When the (001) surface of triclinic CrSr₂N₃ [P1̄, no. 2] (12.1 Å film) is calculated with CHGNet 0.3.0 (machine-learned potential), the surface energy is 0.4 J/m².

We ran PET-OMat-S+D3(BJ) (machine-learned potential) on the (112̄0) surface of rhombohedral InKSbH [R3m, no. 160] (13.6 Å film) and found that its surface energy is 0.5 J/m².

When the (11-20) surface of Zn2STe [R3m] (6.1 Å film) is calculated with PET-OMat-S (machine-learned potential), the surface energy is 0.2 J/m².

We ran SevenNet-l3i5 (machine-learned potential) on the (110) surface of orthorhombic InSc₂YN₄ [Imma, no. 74] (4.6 Å film) and found that its surface energy is 0.8 J/m².

When the (001) surface of monoclinic Ni₃Pt₄W₂ [C2/m, no. 12] (15.1 Å film) is calculated with BLYP (remark: doubtful: it includes the strain energy of another functional's geometry), the surface energy is 1.5 J/m².

We ran HSE06 on the (110) surface of tetragonal Al₂SiSe [I4̄2d, no. 122] (8.0 Å film) (remark: doubtful: it includes the strain energy of another functional's geometry) and found that its surface energy is 0.7 J/m².

When the (100) surface of orthorhombic CoRuTi₂Si₂ [Pmn2₁, no. 31] (3.8 Å film) is calculated with r²SCAN, the surface energy is 2.4 J/m².

We ran HSE06 on the (101) surface of tetragonal Sn₄AuCo [P4/mmm, no. 123] (11.1 Å film) (remark: doubtful: it includes the strain energy of another functional's geometry) and found that its surface energy is 0.5 J/m².

We ran GGA-PBEsol on the (110) surface of cubic Ir₂HfMg [Fm3̄m, no. 225] (6.7 Å film) and found that its surface energy is 2.2 J/m².

When the (010) surface of monoclinic Ge₂Si₅C [Cm, no. 8] (7.3 Å film) is calculated with r²SCAN, the surface energy is 1.0 J/m².

When the (110) surface of tetragonal Ir₈Ru [I4/mmm, no. 139] (22.9 Å film) is calculated with SevenNet-0 (machine-learned potential), the surface energy is 2.7 J/m².

When the (112̄0) surface of trigonal ordered In₀.₂₅Al₀.₇₅As [P3m1, no. 156] (10.2 Å film) is calculated with GGA-PBEsol, the surface energy is 0.6 J/m².

We ran EAM (force field) on the (110) surface of orthorhombic CoFe₇ [Fmmm, no. 69] (5.9 Å film) and found that its surface energy is 1.4 J/m².

When the (110) surface of Sc4FeGa3 [P4/mmm] (6.8 Å film) is calculated with MACE-MPA-0 (machine-learned potential), the surface energy is 1.3 J/m².

When the (100) surface of orthorhombic Zn₂CdTe₃ [Cmc2₁, no. 36] (19.7 Å film) is calculated with GGA-PBEsol, the surface energy is 0.3 J/m².

When the (101̄0) surface of rhombohedral AlCoF₆ [R3̄, no. 148] (4.3 Å film) is calculated with LDA (remark: doubtful: it includes the strain energy of another functional's geometry), the surface energy is 0.8 J/m².